First-principles data

Calculations on C6H6 adsorbed on methylated amorphous SiO2 (a model of SiOCH), with 2.8 Si-CH3 and 1.4 OH per nm² (1.45 nm² cell) with optB88-vdW//r2SCAN+rVV10 (remark: not checked against measurements; one patch of a glass that a learned potential made; the slab may have a lower form) yield a molecular adsorption energy (negative if bound) of -0.75 eV. With optB88-vdW//r2SCAN+rVV10, we obtain for MoOCl4 adsorbed on bare amorphous Al$_2$O$_3$ surface (1.11 nm² of surface per supercell) (remark: not checked against measurements; one patch of a glass that a learned potential made; the adsorbed molecule has a nearly broken bond) a molecular adsorption energy (negative if bound) of -2.25 eV. With r2SCAN+rVV10, we obtain for bis(ethylcyclopentadienyl)ruthenium adsorbed on a full inhibitor layer of hexamethyldisilazane (bound by SiMe3(NHSiMe3) → Si2C6H18N* + ½ H2; 1.7 per nm²) on bare TiN(100) (1.78 nm² cell) (remark: not checked against measurements; its electronic state is in doubt) a molecular adsorption energy (negative if bound) of -1.05 eV. With rev-vdW-DF2//r2SCAN+rVV10, we obtain for H2O adsorbed on a full inhibitor layer of pyridine (bound by pyridine → C5H4N* + ½ H2; 4.7 per nm²) on W (110), bare (1.48 nm² of surface per supercell) (remark: r2SCAN+rVV10 missed its lab check on layers' densities and losses) a molecular adsorption energy (negative if bound) of -0.21 eV. With r2SCAN+rVV10, we obtain for (dimethylamino)trimethylsilane adsorbed on β-Si3N4(0001) with 6.0 OH and 6.0 NH per nm² (1.50 nm² cell) (remark: not checked against measurements; the slab has a lower form) a molecular adsorption energy (negative if bound) of -0.94 eV. With rev-vdW-DF2//r2SCAN+rVV10, we obtain for (tert-butylimido)tris(dimethylamido)tantalum adsorbed on a full inhibitor layer of (dimethylamino)trimethylsilane (bound by SiMe3(NMe2) → SiC5H14N* + ½ H2; 1.9 per nm²), less one molecule per cell, on bare Ru(0001) (1.57 nm² cell) (remark: not checked against measurements) a molecular adsorption energy (negative if bound) of -1.75 eV. With rev-vdW-DF2//r2SCAN+rVV10, we obtain for tetrakis(tert-butoxo)hafnium adsorbed on a full inhibitor layer of acetylacetone (enol) (bound by Hacac + OH* → C5H7O2* + H2O; 3.3 per nm²), less one molecule per cell, on a-HfO$_2$ slab with 6.7 surface OH per nm² (1.19 nm² of surface per supercell) (remark: not checked against measurements; crowded by its periodic images; one patch of a glass that a learned potential made) a molecular adsorption energy (negative if bound) of -0.76 eV. With optB88-vdW//r2SCAN+rVV10, we obtain for H2O adsorbed on a full inhibitor layer of hexafluoroacetylacetone (enol) (bound by Hhfac → C5HO2F6* + ½ H2; 2.7 per nm²) on Cu (111), bare (1.48 nm² of surface per supercell) (remark: r2SCAN+rVV10 missed its lab check on layers' densities and losses; includes a rearrangement of the surface) a molecular adsorption energy (negative if bound) of -0.53 eV.